{"compound": "ZnCu2Mn2Hf", "space_group": "Imm2", "method": "r2SCAN meta-GGA", "mean bond length at the Mn site for 6-fold coordination [Å]": 2.379}
{"compound": "In2GaP3", "space_group": "P3m1", "system": "-0.75% biaxial strain in the (0001) plane", "method": "r2SCAN meta-GGA", "lattice parameter a [Å]": 4.037, "c-axis length [Å]": 10.04, "ρ_calc [g/cc]": 4.596, "average nearest-neighbour interatomic distance [Å]": 2.447, "shortest Ga–neighbor distance in the first coordination shell [Å]": 2.354, "distance from Ga to its farthest first-shell neighbor [Å]": 2.441}
{"compound": "In3AlP4", "space_group": "R3m", "method": "HSE06 hybrid DFT", "formation enthalpy [eV/atom]": -0.4}
{"compound": "Al2In3P4N", "space_group": "R3m", "method": "r2SCAN meta-GGA", "formation enthalpy [eV/atom]": -0.4}
{"compound": "NiWTi2", "space_group": "Fm-3m", "method": "HSE06 hybrid DFT", "mean density of states in a window of roughly ±0.2 eV centred on E_F [states/eV per atom]": 0.307, "average v_F [10⁵ m/s]": 3.914, "modulus of rigidity (Hill average) [GPa]": 88.77, "Hill-averaged Young's modulus [GPa]": 230.1, "elastic tensor component C11 [GPa]": 326.0, "elastic tensor component C12 [GPa]": 118.8}
{"compound": "MgYPd4", "space_group": "F-43m", "method": "HSE06 hybrid DFT", "formation enthalpy [eV/atom]": -0.8}
{"compound": "Ga4N3As", "space_group": "P3m1", "method": "GGA-PBEsol", "softest optical mode frequency at q = 0 (negative if unstable) [cm⁻¹]": 49.09}
{"compound": "Zn2Hg3CdS6", "space_group": "P3m1", "method": "PET-MAD-S 1.6 (machine-learned potential)", "modulus of rigidity (Hill average) [GPa]": 17.98, "Hill-averaged Young's modulus [GPa]": 49.11, "elastic tensor component C11 [GPa]": 81.14, "elastic tensor component C12 [GPa]": 49.39, "elastic tensor component C13 [GPa]": 45.06, "elastic tensor component C33 [GPa]": 109.5}
{"compound": "Ga3AlMg2O8", "space_group": "R-3m", "system": "strained +4.5% in shear between [11-20] and [1-100]", "method": "HSE06 hybrid DFT", "theoretical band-gap energy [eV]": 5.3}
{"compound": "Zn3MgSe2Te2", "space_group": "P3m1", "system": "P = 2 GPa", "method": "GGA-PBEsol", "remark": "without LO-TO splitting", "highest optical phonon frequency at Γ [cm⁻¹]": 321}
{"compound": "ScInGa2N4", "space_group": "P3m1", "method": "r2SCAN meta-GGA", "softest optical mode frequency at q = 0 (negative if unstable) [cm⁻¹]": 80.05, "lattice thermal conductivity (κ_xx + κ_yy + κ_zz)/3 at 300 K [W/mK]": 48.58, "basal-plane (⊥ c) lattice thermal conductivity at T = 300 K [W/mK]": 59.66, "lattice thermal conductivity parallel to c (300 K) [W/mK]": 26.41, "average κ_L at 300 K (isotopically pure) [W/mK]": 50.30}
{"compound": "GaAlZn4La6", "space_group": "I4/mmm", "method": "WC", "mean density of states in a window of roughly ±0.4 eV centred on E_F [states/eV per atom]": 0.932}
{"compound": "CuAuAgSbSe4", "space_group": "P222", "system": "lattice parameters set to AgAuCuSbTe4 values", "method": "GGA-PBEsol", "mean density of states in a window of roughly ±0.2 eV centred on E_F [states/eV per atom]": 0.928}
{"compound": "AgCu2Al4", "space_group": "I4/mmm", "system": "on the lattice of RhCu2Al4", "method": "GGA-PBEsol", "mean density of states in a window of roughly ±0.2 eV centred on E_F [states/eV per atom]": 0.281}
{"compound": "kesterite-type CZTSe", "method": "r2SCAN meta-GGA", "formation enthalpy [eV/atom]": -0.5, "experiment": "formation enthalpy -391.91 kJ/mol (298 K, calorimetry from elements)"}
{"compound": "AlAg7", "space_group": "Fm-3m", "method": "GFN1-xTB (tight binding)", "mean atomic volume [Å³/atom]": 18}